## clean monoclinic HfO$_{2}$(001) slab, surface Hf atom (bonded to 6 O; 0.8 Å below the adsorbate-free surface's top heavy atom) beside intact adsorbed CO, surface coverage 0.95 nm⁻²
HSE06 ΔSCF on r2SCAN+rVV10 geometries results
remark: its lab check passed, but had no case like this; the surface is metastable, as it has a lower form; its calibration, in a metal, may not carry over; a bond of the surface opens; less sure for a transition metal in a compound
Hf 4f7/2 core ionization energy (relative to the vacuum level of the surface with no adsorbate, calibrated using one experimental peak): 22.29 eV

## β-Si$_{3}$N$_{4}$(10$\bar{1}$0) with NH$_{2}$ and NH coverages of 4.5 and 4.5 nm⁻², band of the scissor of NH2 bonded to Si (2 modes per cell) at the reacting site before the step N-H* + SiMe3(NMe2) → N-SiMe3* + HNMe2, cell covering 1.3 square nanometres
r2SCAN+rVV10 results
remark: such values missed their lab check in r2SCAN+rVV10
harmonic wave number of the lowest-energy mode in the band: 1585 cm-1
harmonic wavenumber of the highest mode in the band: 1598 cm-1

## α-quartz SiO2 (P3221), B on Si's site next to interstitial Cu, net spin 0 μB at charge 0 and 1 μB at charge -1
DD-r2SCAN results
remark: one charge is never the lowest (negative U); from an extrapolated curve; such values missed their lab check
Franck–Condon relaxation energy in charge state -1 after a vertical transition from charge state 0: 2.41 eV
S (q = -1, from the q = 0 geometry): 65

## H2O adsorbed on Mo(321) precovered with 2.4 (Cp) per nm², 1.67 nm² cell
optB88-vdW//rev-vdW-DF2 results
remark: the same calculation in rev-vdW-DF2 missed its lab check on clean surfaces; the layer has a lower arrangement that the search missed; the clean surface's cell may differ in width
change in E$_{ads}$ with respect to the pristine surface (positive = less strongly bound): 0.24 eV

## decomposition of surface-bound SiH$_{3}$OCH$_{3}$ to surface-bound SiH$_{2}$OCH$_{3}$ and H on Si-terminated ZrSi$_{2}$(021) (c < a < b)
rev-vdW-DF2 results
remark: not checked against measurements
reaction energy for separately adsorbed reactants and products: -1.06 eV

## 3C-carborundum (No. 216), Mn substitutional on Si (Mn$_{Si}$), defect charge +1, spin magnetic moment 2 μ$_{B}$
r2SCAN + T-matrix results
remark: not checked against measurements; the defect's scattering is probably a little low; a charged defect's resonance can depend on the cell's size; leaves out scattering by the defect's spin or reorientation
lowest resonant phonon-scattering frequency, sharp or broad, from the scattering phase shifts: 7.2 THz

## Si(111), with one F on each top Si atom, after adsorbing 1.7 F per nm², reaction 1/2 F2(g) → F(surface), 1.15 nm² cell
HSE06//r2SCAN+rVV10 results
remark: r2SCAN+rVV10 missed its lab check on metals; a rebuilt layer, which a real surface needn't reach
mean reaction energy between zero coverage and this coverage: -3.18 eV

## AlN(10$\bar{1}$0) passivated with a single OH on every outermost Al and a single H on every outermost N, etch step *Al + *OH + HI(g) → *Al-I + H2O(g) (HI turning OH into H2O), computational cell spanning 0.93 nm² in the surface plane
RPBE//r2SCAN+rVV10 results
remark: not checked against measurements; the surface is metastable, as it has a lower form
overall reaction energy (isolated reactants to isolated products): 0.15 eV
reaction energy E$_{rxn}$ (separated reactants to separated products, best of the sites sampled): 0.15 eV

## In-Ga-Zn oxide (amorphous, 2:1:3 metal atomic ratio), O atom (bonded to 1 In and 2 Zn; 2.90 Å from the defect) at an O vacancy (charge +2; the missing O was bonded to 3 In and 1 Zn; nearest metals Zn at 2.1 Å, In at 2.2 Å, In at 2.4 Å, In at 2.6 Å and In at 3.5 Å)
LAK on r2SCAN geometries results
remark: such values missed their lab check; a learned potential made the glass; includes a lasting rearrangement of the glass
¹⁷O quadrupolar coupling constant C_Q: 4.92 MHz

## SiH$_{4}$* → SiH$_{3}$* + H* on F-precovered, Si-terminated tetragonal MoSi$_{2}$(112) (16.9 F/nm²), 1.24 nm² of surface per periodic cell
RPBE//rev-vdW-DF2 results
remark: the surface itself rearranges; the layer rearranges into a higher form than its reference, and a lower one may exist; the layer has a lower arrangement that the search missed; may include a further rebuilding of the surface
reverse activation barrier from the separately adsorbed products: 1.32 eV

## one Cd atom on free-standing monolayer 1T-SnS2 with two S vacancies, one in each face and as close as they can be, at the transition state for passing through
r2SCAN+rVV10 results
structural deformation energy of the sheet: 3.14 eV

## amorphous InZnO_x (In/Zn = 1/2), Zn atom (bonded to 4 O; 3.89 Å from the defect) at an O vacancy holding one H (charge -1; as H on metal; the missing O was bonded to 4 Zn; nearest metals Zn at 1.7 Å, Zn at 1.8 Å, Zn at 2.3 Å, Zn at 3.2 Å and Zn at 3.4 Å)
r2SCAN results
remark: such values missed their lab check; a learned potential made the glass; it may ionize in a larger cell; metals trap two of the electrons, and in HSE06 such forms are almost never as stable as charge +1; includes a lasting rearrangement of the glass
C_Q (e²qQ/h) of ⁶⁷Zn: 10.8 MHz
electric-field-gradient (EFG) asymmetry η: 0.20

## OH-terminated α-Al$_{2}$O$_{3}$(0001) with 15.3 bridging OH nm⁻², band of the symmetric C-H stretch of CH2 bonded to two C (one mode per cell) at the reacting site after the step Ru(chd)(CO)3 → Ru(chd)(CO)2* + CO (chd = 1,3-cyclohexadiene), cell covering 1.4 square nanometres
rev-vdW-DF2 results
remark: the product may have lower forms
mean bond distance of the stretching bonds: 1.107 Å

## diffusion of the pair of substitutional Cl and a vacancy on Ru sites in bulk CsCl-type RuAl
r2SCAN results
remark: not checked against measurements
migration energy: 2.29 eV

## Ge (germanium), P–vacancy pair (P$_{Ge}$–v$_{Ge}$), N↑ − N↓ equivalent to 1 μB at q = -2 and 0 μB at q = -3
DD-r2SCAN results
remark: less sure for a partly filled level
charge-state transition level (-3/-2) referenced to the VBM: 0.58 eV
charge-state transition level (-3/-2) under the CBM: 0.12 eV

## Cl on O's site in amorphous In-Ga oxide (In:Ga = 1:5)
HSE06 (relaxed in HSE06) results
remark: a learned potential made the glass; not checked against measurements
site-to-site spread (1σ) in the reaction energy of filling V_O from ½Cl$_{2}$ (empty q = 0, filled q = +1, E$_{F}$ at the CBM): 0.45 eV

## amorphous GaZnO_x (Ga/Zn = 1/2), O atom (of a hydroxyl; neighbours Ga at 2.02 Å (which has 4 O), Zn at 2.03 Å (4 O), Zn at 2.24 Å (5 O); H at 0.970 Å; 0.97 Å from the defect) at an O vacancy holding two H (charge +2; as one H on metal and a hydroxyl; the missing O was bonded to 1 Ga and 3 Zn; nearest metals Ga at 1.7 Å, Zn at 2.3 Å, Zn at 2.8 Å, Zn at 3.0 Å and Zn at 3.4 Å)
HSE06 ΔSCF on r2SCAN geometries results
remark: a learned potential made the glass; without the cell's charged background, about 0.2 eV higher per unit of positive charge
ΔBE(O 1s) relative to the O mean in the defect-free film: 2.20 eV

## dissociation of adsorbed CH$_{3}$OH into CH$_{3}$O* and H* on Ru(10$\bar{1}$5) bearing 1.2 2,4-dimethylpentadienyl per nm², 1.69 nm² cell, dmpd: 2,4-dimethylpentadienyl
r2SCAN+rVV10//rev-vdW-DF2 results
remark: the same calculation in rev-vdW-DF2 missed its lab check on clean surfaces' barriers; any barrier to entering the layer is left out
TS energy vs. gas-phase reactant: -0.64 eV

## hexagonal lanthanum sesquioxide, Sc substitutional on La (Sc$_{La}$), charge -1, spin 1/2, about Cs symmetry, nucleus: La with 7 O at 2.33 to 2.77 Å, 6.73 Å from the atom with the most spin, mean of 2 alike
PBEsol on HSE06 geometries results
remark: the cell is far too small for this state
site spin magnetisation (Voronoi-cell integration): 0.007 electrons